Calculations on B2 CoFe ((111) in-plane biaxial strain of -3%, no out-of-plane cell relaxation) with GGA-PBEsol (remark: without LO-TO splitting) yield a highest optical phonon frequency at Γ of 285 cm⁻¹.
With r²SCAN, we obtain for monoclinic Na2HgSiS2Se2 [C2] (remark: without LO-TO splitting) a highest optical phonon frequency at Γ of 545 cm⁻¹.
Calculations on orthorhombic NbCr3 [Immm] (in the VCr3 lattice) with GGA-PBEsol (remark: without LO-TO splitting) yield a highest optical phonon frequency at Γ of 394 cm⁻¹.
Calculations on tetragonal NiCu4 [I4/m] (-2.4% biaxial strain parallel to (001)) with EAM (force field) (remark: without LO-TO splitting) yield a highest optical phonon frequency at Γ of 259 cm⁻¹.
With SevenNet-l3i5 (machine-learned potential), we obtain for ZnNi2Ga [P4/mmm] (remark: doubtful: it relaxed to a cell whose proportions differ from the given one's by over 8%; without LO-TO splitting) a highest optical phonon frequency at Γ of 232 cm⁻¹.
Calculations on tetragonal Cu2AuIn [P4/mmm] with GGA-PBEsol (remark: without LO-TO splitting) yield a highest optical phonon frequency at Γ of 192 cm⁻¹.
Calculations on cubic LiTaIrAl [F-43m] (+3% biaxial strain parallel to (001)) with r2SCAN+D3(BJ) (remark: without LO-TO splitting) yield a highest optical phonon frequency at Γ of 458 cm⁻¹.
Calculations on triclinic AlInTeS5 [P1] (in the InGaTeS5 lattice) with PET-MAD-S 1.6 (machine-learned potential) (remark: without LO-TO splitting) yield a highest optical phonon frequency at Γ of 481 cm⁻¹.
Calculations on cubic antiperovskite Ca3SnO with optPBE-vdW (remark: without LO-TO splitting) yield a highest optical phonon frequency at Γ of 293 cm⁻¹.
With PET-OMat-S (machine-learned potential), we obtain for monoclinic Ga2Al2NSb3 [Cm] (remark: without LO-TO splitting) a highest optical phonon frequency at Γ of 497 cm⁻¹.
Calculations on trigonal BaLuO6I [P312] (+2% biaxial strain parallel to (0001)) with r²SCAN (remark: without LO-TO splitting) yield a highest optical phonon frequency at Γ of 678 cm⁻¹.
With GGA-PBEsol, we obtain for orthorhombic CsHO [Cmc2_1] (+3% biaxial strain parallel to (001)) (remark: without LO-TO splitting) a highest optical phonon frequency at Γ of 3344 cm⁻¹.
Calculations on cubic MgY3N [Pm-3m] with GGA-PBEsol (remark: without LO-TO splitting) yield a highest optical phonon frequency at Γ of 348 cm⁻¹.
With DFT-LDA, we obtain for tetragonal SnCSi6 [P-42m] (remark: without LO-TO splitting) a highest optical phonon frequency at Γ of 580 cm⁻¹.
With GGA-PBEsol, we obtain for orthorhombic Ti3VSi2 [Cmmm] (remark: without LO-TO splitting) a highest optical phonon frequency at Γ of 385 cm⁻¹.
Calculations on tetragonal HfZrMoIr [P4mm] with GGA-PBEsol (remark: without LO-TO splitting) yield a highest optical phonon frequency at Γ of 218 cm⁻¹.
With GGA-PBEsol, we obtain for Sr2Mn2OSe2F2 [I4/mmm] (at 12 GPa) (remark: without LO-TO splitting) a highest optical phonon frequency at Γ of 544 cm⁻¹.
With r²SCAN, we obtain for orthorhombic TiTa2C2 [Immm] (in the HfTa2C2 lattice) (remark: without LO-TO splitting) a highest optical phonon frequency at Γ of 622 cm⁻¹.
Calculations on trigonal InGa5Sb5As [P3m1] with PET-OMat-S+D3(BJ) (machine-learned potential) (remark: without LO-TO splitting) yield a highest optical phonon frequency at Γ of 244 cm⁻¹.
Calculations on triclinic As4S3O [P1] (-3% biaxial strain parallel to (001)) with PET-OMAD-S+D3(BJ) (machine-learned potential) (remark: without LO-TO splitting) yield a highest optical phonon frequency at Γ of 540 cm⁻¹.
With MACE-MPA-0 (machine-learned potential), we obtain for orthorhombic MoB2 [Pmmn] (remark: without LO-TO splitting) a highest optical phonon frequency at Γ of 687 cm⁻¹.
Calculations on trigonal TiSTe [P-3m1] (-4.5% biaxial strain parallel to (0001)) with rVV10 (remark: without LO-TO splitting) yield a highest optical phonon frequency at Γ of 379 cm⁻¹.
Calculations on triclinic CuPbAsO4 [P-1] (+0.75% biaxial strain parallel to (001)) with r²SCAN (remark: without LO-TO splitting) yield a highest optical phonon frequency at Γ of 817 cm⁻¹.
With r²SCAN, we obtain for trigonal Ca2CN2F2 [P-3m1] (remark: without LO-TO splitting) a highest optical phonon frequency at Γ of 2180 cm⁻¹.